First-principles data

r2SCAN + one-dimensional multiphonon theory with HSE06 coupling predicts that the gallium-vacancy pair (Ga_{Zn}–V_{In}) in ZnGaInO₄ (P2/m, no. 10) (with an ordered cation distribution, In sublattice site surrounded by 6 O at 2.19 Å on average, net spin moment 1 μB when the charge is -1 and 0 μB when it is -2) (remark: from an extrapolated curve; near or past the s-wave limit, so it only shows fast capture; such values missed their lab check badly, and real capture can be far faster) has a direct multiphonon-emission cross section for valence-band hole capture at room temperature, q = -2 of 9.6e-14 cm².
rev-vdW-DF2//r2SCAN+rVV10 predicts that a neutral C atom on P's site in clean InP(110) surface (surface supercell of 1.47 nm²) (remark: r2SCAN+rVV10 missed its lab check) has a surface segregation energy from the 6th atomic layer, negative if favorable of 0.17 eV, a total-energy difference E_2nd layer − E_6th layer of -0.05 eV, a segregation energy from the 6th to the 3rd atomic layer, negative if favorable of 0.10 eV and an E_seg(6→4), negative = favourable of -0.02 eV.
optB88-vdW on rev-vdW-DF2 geometries gives an ordered monolayer of the thiol C11H24OS (R-SH → RS* + ½ H2, R = 11-hydroxyundecyl) on bare (111)-oriented gold surface (packing density 5.49 molecules/nm², 2 per supercell) (remark: this kind of calculation missed its lab check; without the metal adatoms that real thiolates bind; such changes were mostly too negative; noisy by about 0.05 eV; without the herringbone reconstruction) an overlayer-induced change in work function ΔW of -0.84 eV.
DFT (r2SCAN) gives an O atom (bonded to 2 In and 2 Zn; 2.58 Å from the defect) at an O vacancy holding one H (charge -1; as H on metal; the missing O was bonded to 3 In and 1 Zn; nearest metals In at 1.8 Å, In at 2.1 Å, Zn at 2.2 Å, In at 2.3 Å and Ga at 3.2 Å) in a-InGaZnO (In:Ga:Zn = 2:1:1) (remark: such values missed their lab check; a learned potential made the glass; it may ionize in a larger cell; metals trap two of the electrons, and in HSE06 such forms are almost never as stable as charge +1) a ¹⁷O quadrupolar coupling constant C_Q of -2.70 MHz and an asymmetry parameter η of the electric field gradient tensor of 0.84.
LAK on r2SCAN+rVV10 geometries predicts that Ge-doped 2H-WS₂ (P63/mmc) with 2.08% of S sites substituted (7.7×10²⁰ cm⁻³) (bulk layered crystal, periodic neutral dopants, undoped r2SCAN+rVV10 lattice, site symmetry 3m, no SOC) (remark: not checked against measurements; another form is close in energy, and other methods may prefer it) has a calculated mean energy of the minority-spin in-gap impurity band above the valence band maximum of 0.21 eV, a calculated bottom of the dopant-induced minority-spin band in the bandgap, referenced to the top of the valence band of 0.16 eV, a calculated in-gap impurity band (IB) upper edge for minority spin (VBM = 0) of 0.31 eV, an occupancy of the minority-spin in-gap impurity band of 1 %, a projection of the spin-down (minority) in-gap impurity band onto the Ge atom of 16 % and a contribution of the atoms neighboring Ge to the minority-spin in-gap impurity band of 43 %.
optB86b-vdW on r2SCAN geometries predicts that Si impurity in IrO₂ (P4₂/mnm, no. 136) (chemical potentials bounded by the elemental phases or spontaneous vacancy formation, competing compounds not considered) (remark: not checked against measurements) has an equilibrium interstitial diffusion activation energy Q in the Ir-rich limit, measured from its lowest-energy site of 6.45 eV and an equilibrium interstitial diffusion activation energy Q in the O-rich limit, measured from its lowest-energy site of 9.29 eV.
PBEsol ΔSCF on r2SCAN+rVV10 geometries predicts that an O atom (bonded to H and C; donating an H bond to O) of intact adsorbed acetylacetone (enol) on hydroxyl-covered α-Al₂O₃(1-102) bearing 4.1 bridging and 4.1 terminal OH per nm² (adsorbed at a surface density of 0.82 × 10¹⁴ per cm²) (remark: at best metastable, as a reacted form is lower) has an O 1s core ionization energy (relative to the vacuum level of the surface with no adsorbate, calibrated using one experimental peak) of 538.18 eV and an oxygen 1s core-electron binding energy shift (ΔCEBE) from the same level in the substrate of 2.32 eV.
ωB97M-V/C-PCM//B3LYP-D4 predicts that the aqueous cleavage of the Si-N bond of SiF3-NHSiH3 (a cluster model of silicon nitride) by H3PO4 (2 further explicit waters, etchant at 1 mol/L, associative path) (remark: this method missed its lab check) has a ΔG of the reactant complex vs. separated reactants (25 °C) of 30.5 kJ mol⁻¹, a relative Gibbs energy of intermediate 1 (adduct, 25 °C, separated reactants = 0) of 8.1 kJ mol⁻¹, a Gibbs free energy of the second transition state (H transfer) relative to the separated reactants at 25 °C of 27.3 kJ mol⁻¹, a Gibbs energy ΔG of the 2nd intermediate (addition complex) relative to the infinitely separated reactants at 25 °C of -6.0 kJ mol⁻¹ and a free energy of the product complex with respect to the isolated reactants at 25 °C of -48.8 kJ mol⁻¹.